Computed values

| formula | space group | theory | result |
|---|---|---|---|
| As<sub>2</sub>CsCu<sub>3</sub>K<sub>2</sub> | R-3m | r2SCAN+rVV10 | average Bader volume of Cs 35.8 Å³; average Bader volume of K 20.5 Å³; average Bader volume of Cu 19.9 Å³; average Bader volume of As 32.8 Å³ |
| Al<sub>3</sub>Ir<sub>2</sub>La | Cmcm | r²SCAN | average Bader volume of La 22.8 Å³; average Bader volume of Ir 31.1 Å³; average Bader volume of Al 8.6 Å³ |
| LiO<sub>4</sub>Tl<sub>3</sub> | I-42m | r²SCAN | average Bader volume of Li 3.3 Å³; average Bader volume of Tl 22.0 Å³; average Bader volume of O 15.7 Å³ |
| Cl<sub>8</sub>Cs<sub>3</sub>Np | Cc | r2SCAN+U | average Bader volume of Cs 39.3 Å³; average Bader volume of Np 17.2 Å³; average Bader volume of Cl 33.5 Å³ |
| MnCl<sub>2</sub>·H<sub>2</sub>O | Pnma | r2SCAN+U+rVV10 | average Bader volume of Mn 11.0 Å³; average Bader volume of O 18.6 Å³; average Bader volume of H 2.1 Å³; average Bader volume of Cl 29.7 Å³ |
| Al<sub>3</sub>Au<sub>2</sub>Hf<sub>3</sub>Ni | P-62m | r²SCAN | average Bader volume of Hf 14.3 Å³; average Bader volume of Ni 25.1 Å³; average Bader volume of Au 29.6 Å³; average Bader volume of Al 9.4 Å³ |
| CaMgPt<sub>2</sub> | Pmmm | r²SCAN | average Bader volume of Ca 12.3 Å³; average Bader volume of Mg 5.3 Å³; average Bader volume of Pt 27.3 Å³ |
| NiRh<sub>3</sub>Sn<sub>4</sub>Sr<sub>2</sub> | P-4m2 | r²SCAN | average Bader volume of Sr 18.9 Å³; average Bader volume of Ni 17.7 Å³; average Bader volume of Rh 24.2 Å³; average Bader volume of Sn 23.1 Å³ |
| MoRh5In4 | P4/mmm | r²SCAN | average Bader volume of Mo 14.2 Å³; average Bader volume of Rh 17.4 Å³; average Bader volume of In 14.8 Å³ |
| Sr3Cu2Sc2O5S2 | I4/mmm | r²SCAN | average Bader volume of Sr 17.0 Å³; average Bader volume of Cu 13.2 Å³; average Bader volume of Sc 8.5 Å³; average Bader volume of O 14.6 Å³; average Bader volume of S 23.8 Å³ |
| ordered YMg<sub>0.75</sub>Cd<sub>0.25</sub> | P4/mmm | r²SCAN | average Bader volume of Y 22.3 Å³; average Bader volume of Mg 30.8 Å³; average Bader volume of Cd 36.9 Å³ |
| BaGaNdO<sub>4</sub> | P2<sub>1</sub>2<sub>1</sub>2<sub>1</sub> | r²SCAN | average Bader volume of Ba 22.8 Å³; average Bader volume of Nd 16.1 Å³; average Bader volume of Ga 8.4 Å³; average Bader volume of O 14.1 Å³ |
| CaYGa4 | P6/mmm | r²SCAN | average Bader volume of Ca 15.3 Å³; average Bader volume of Y 16.8 Å³; average Bader volume of Ga 24.8 Å³ |
| half-Heusler MnPdSb | F-43m | r²SCAN | average Bader volume of Mn 13.6 Å³; average Bader volume of Pd 20.5 Å³; average Bader volume of Sb 25.6 Å³ |
| CaSb<sub>3</sub> | C2/m | r2SCAN+rVV10 | average Bader volume of Ca 15.6 Å³; average Bader volume of Sb 34.6 Å³ |
| Ca4AuGa | C2/c | r²SCAN | average Bader volume of Ca 19.5 Å³; average Bader volume of Au 59.1 Å³; average Bader volume of Ga 48.4 Å³ |
| NbTa<sub>6</sub>W<sub>3</sub> | P2<sub>1</sub>/m | r²SCAN | average Bader volume of Ta 16.3 Å³; average Bader volume of Nb 16.8 Å³; average Bader volume of W 19.5 Å³ |
| Mn<sub>2</sub>Se<sub>6</sub>Tl<sub>3</sub>Zr | C2/m | r2SCAN+rVV10 | average Bader volume of Tl 28.0 Å³; average Bader volume of Mn 12.2 Å³; average Bader volume of Zr 13.7 Å³; average Bader volume of Se 29.1 Å³ |
| AgMgY<sub>2</sub> | Fm-3m | r²SCAN | average Bader volume of Y 20.1 Å³; average Bader volume of Mg 25.0 Å³; average Bader volume of Ag 37.4 Å³ |
| Sc3Cu8 | C2/m | r²SCAN | average Bader volume of Sc 10.3 Å³; average Bader volume of Cu 15.5 Å³ |
| PPdRbS<sub>4</sub> | I4/mcm | r2SCAN+rVV10 | average Bader volume of Rb 27.3 Å³; average Bader volume of Pd 23.8 Å³; average Bader volume of P 10.6 Å³; average Bader volume of S 31.1 Å³ |
| YSc4Al2 | R-3m | r²SCAN | average Bader volume of Y 18.5 Å³; average Bader volume of Sc 17.4 Å³; average Bader volume of Al 35.5 Å³ |
| CdRh<sub>2</sub>Th | P4/mmm | r²SCAN | average Bader volume of Th 19.5 Å³; average Bader volume of Rh 19.6 Å³; average Bader volume of Cd 17.2 Å³ |
| IrNiRh<sub>14</sub> | Amm2 | r²SCAN | average Bader volume of Ni 10.3 Å³; average Bader volume of Rh 13.7 Å³; average Bader volume of Ir 15.5 Å³ |
| CsNbS<sub>4</sub> | C2/c | r2SCAN+rVV10 | average Bader volume of Cs 38.3 Å³; average Bader volume of Nb 12.7 Å³; average Bader volume of S 31.6 Å³ |
| Ca<sub>3</sub>GePt<sub>3</sub> | C2/m | r²SCAN | average Bader volume of Ca 14.0 Å³; average Bader volume of Pt 31.5 Å³; average Bader volume of Ge 17.6 Å³ |
| Pd2Pt3Sn2 | C2/m | r²SCAN | average Bader volume of Pd 16.3 Å³; average Bader volume of Pt 19.7 Å³; average Bader volume of Sn 15.7 Å³ |
| B<sub>2</sub>Fe<sub>4</sub>Nb | Cmmm | r²SCAN | average Bader volume of Nb 12.3 Å³; average Bader volume of Fe 10.7 Å³; average Bader volume of B 9.4 Å³ |
| C16H18ClNO | P-1 | r2SCAN+rVV10 | average Bader volume of C 9.0 Å³; average Bader volume of H 6.7 Å³; average Bader volume of O 20.0 Å³; average Bader volume of N 11.2 Å³; average Bader volume of Cl 29.4 Å³ |
| TmTl3 | Pm-3m | r²SCAN | average Bader volume of Tm 18.2 Å³; average Bader volume of Tl 28.4 Å³ |
| K2CePd3S6 | Fmmm | r2SCAN+rVV10 | average Bader volume of K 21.2 Å³; average Bader volume of Ce 18.0 Å³; average Bader volume of Pd 19.6 Å³; average Bader volume of S 27.2 Å³ |
| N<sub>2</sub>SbTe<sub>2</sub> | C2/m | r2SCAN+rVV10 | average Bader volume of Sb 23.0 Å³; average Bader volume of N 19.2 Å³; average Bader volume of Te 41.7 Å³ |